{"compound": "C8H4N2S2", "space_group": "P21/c", "system": "pressurized to 3 GPa", "method": "rVV10", "me* [m_e]": 3.69}
{"compound": "Mo3Nb2Ta", "space_group": "P4/mmm", "method": "N12", "near-Fermi-level density of states (DOS, window half-width ≈ 0.4 eV) [states/eV per atom]": 0.755}
{"compound": "GaRhZr4", "space_group": "P4/mcc", "method": "GGA-PBEsol", "cell volume per atom [Å^3/atom]": 19.5}
{"compound": "Y2InGaC2O2", "space_group": "P3m1", "method": "WC", "hole effective mass mh* harmonically averaged over directions [m_e]": 0.562}